First-principles data

r2SCAN ΔSCF on r2SCAN+rVV10 geometries predicts that a Hf atom (in Cl3Hf; bonded to 3 Cl, and to 2 O of the surface) of reacted HfCl4 (split into Cl3Hf (on Mo and O) and Cl (on Mo)) on half-monolayer (2×1) phase of O in triply coordinated sites on Mo(110) (coverage 0.89 per nm²) (remark: not checked against measurements; other products may be lower; less sure for a transition metal in a compound) has a XPS chemical shift of Hf 4f7/2 vs. Hf bonded to 4 Cl in HfCl4(g) (adsorbate-free surface work function added) of -2.70 eV, an initial-state Hf 4f7/2 binding energy shift (vs. Hf bound to 4 Cl in gaseous HfCl4, work function of the adsorbate-free surface added) of -0.07 eV and a screening contribution to the Hf 4f7/2 binding energy shift with respect to Hf bound to 4 Cl in gaseous HfCl4, with the work function of the adsorbate-free surface added of -2.63 eV.
r2SCAN ΔSCF on r2SCAN+rVV10 geometries gives a Hf atom (in C12H15Hf; bonded to H and 10 C, and to O of the surface) of the adsorbed product of the step O-Hf(MeCp)2(OMe)* → O-HfH(MeCp)2* + H2C=O (earlier: Hf(MeCp)2Me(OMe) binds at O-H and loses Me as CH4) on α-cristobalite SiO2(101) surface with 4.9 single silanol groups per nm² (coverage 0.61 per nm²) (remark: not checked against measurements; the product may have lower forms; less sure for a transition metal in a compound) a core-level Hf 4f7/2 binding-energy shift (relative to Hf bonded to O and 11 C in gaseous Hf(MeCp)2Me(OMe)) of 0.69 eV, an initial-state part of the Hf 4f7/2 shift (relative to Hf bonded to O and 11 C in gaseous Hf(MeCp)2Me(OMe)) of 1.26 eV and a final-state (screening) part of the Hf 4f7/2 shift (relative to Hf bonded to O and 11 C in gaseous Hf(MeCp)2Me(OMe)) of -0.57 eV.
HSE06 ΔSCF on r2SCAN+rVV10 geometries predicts that a surface Hf atom (bonded to 7 O and H; 2.0 Å below the adsorbate-free surface's top heavy atom) beside intact adsorbed trisilylamine on hydroxylated monoclinic HfO2(-111) surface (2.3 terminal OH/nm², 2.3 bridging OH/nm²) (coverage 0.76 per nm²) (remark: its lab check passed, but had no case like this; less sure for a transition metal in a compound) has a binding energy offset of the hafnium 4f7/2 photoemission peak from the substrate's own peak of 0.20 eV.
HSE06 ΔSCF on r2SCAN+rVV10 geometries gives a Hf atom (in C9H17HfN2; bonded to 2 N and 5 C, and to N of the surface) of the adsorbed product of the step N-H* + HfCp(NMe2)3 → N-Hf(C5H5)(NMe2)2* + HNMe2 on β-Si3N4(0001) with 6.0 NH2 and 6.0 NH per nm² (coverage 0.67 per nm²) (remark: not checked against measurements; the product may have lower forms; less sure for a transition metal in a compound) a binding-energy shift of the Hf 4f7/2 photoemission line relative to the Hf site bonded to 3 N and 5 C in the gas-phase HfCp(NMe2)3 precursor of -0.66 eV.
HSE06 ΔSCF on r2SCAN+rVV10 geometries gives a Hf atom (in Cl3Hf; bonded to 3 Cl, and to Si of the surface) of the adsorbed product of the step Si-H* + HfCl4 → Si-HfCl3* + HCl on 2×1-reconstructed Si(100) slab with both atoms of every dimer singly H-terminated (coverage 0.85 per nm²) (remark: not checked against measurements; the product may have lower forms; less sure, as electrons probably drifted into a level that the hole pulls down; less sure for a transition metal in a compound) a Hf 4f7/2 XPS peak shift in binding energy, referenced to Hf with 4 bonded Cl neighbours in HfCl4 vapour of -2.62 eV.